First-principles data

- BaSrZr$_{2}$O$_{6}$ (Amm2, no. 38), uniaxially strained by +1.5% along [010]: MACE-MPA-0 (machine-learned potential) volume 15.2 Å³/atom
- PbAl$_{2}$HfO$_{6}$ (P$\bar{3}$m1, no. 164): PBE volume 12.4 Å³/atom